Within rev-vdW-DF2, an ordered monolayer of the thiol C12H10S (R-SH → RS* + ½ H2, R = biphenyl-4-yl) on clean Rh(111) single-crystal surface (4.6 molecules per nm², 2 per cell) (remark: not checked against measurements) is found to have a monolayer formation energy per molecule from the uncoated substrate and the vapor (negative values favorable) of -2.36 eV, an areal reaction energy ΔE/A (uncoated surface and gas as reference, ΔE < 0 favorable) of -10.8 eV/nm² and a WF of the uncoated surface of 5.46 eV.
An O atom (neighbours Zn at 1.95 Å (which has 4 O), Zn at 1.99 Å (4 O), In at 2.07 Å (5 O), In at 2.20 Å (6 O)) in amorphous In-Ga-Zn-O (In:Ga:Zn = 4:1:1) (defect-free, quenched sample 6) was studied in LAK ΔSCF on r2SCAN geometries (remark: not checked against measurements; a learned potential made the glass), where its core-electron binding energy shift ΔCEBE of O 1s from the O mean in the defect-free film equals 0.24 eV.
Within r2SCAN, Be on Ga's site next to F on N's site in wurtzite GaN (P63mc) (charge +1, Cs symmetry, local vibrational mode: the 5th highest of 5, in a phonon gap) (remark: its lab check passed, but had no case like this) is found to have a harmonic wavenumber shift Δν for ¹⁵N-for-¹⁴N substitution at one nitrogen atom 1.71 Å from the defect's beryllium of -5.3 cm⁻¹.
Within r2SCAN, a complex of one oxygen vacancy and 2 hydrogen atoms near the interface of Al2O3 on In0.5Ga0.5As(110) (0.3 Å into the amorphous Al2O3 from interface 1, the upper (110) face of In0.5Ga0.5As against Al2O3) (remark: one site in one model; includes a wider rearrangement of the stack; the carrier is trapped on other atoms nearby; not checked against measurements) is found to have a binding energy of 2 H relative to free atoms (positive = bound), in charge state +1 before and after of 3.21 eV.